{"formula": "boron phosphate", "sg": "C2221, #20", "xc": "PBE0", "calculated lowest direct bandgap [eV]": 9.69, "mass per unit volume [g/cm³]": 2.79, "ΔE vs. competing phases [meV/atom]": 18, "expt.": "BPO4 (high-cristobalite type, I-4): density 2.802 g/cm³ (X-ray density)"}